First-principles data

Within MACE-MPA-0 (machine-learned potential), RhAl2 (No. 139) is found to have a cell volume per atom of 14.2 Å³ per atom.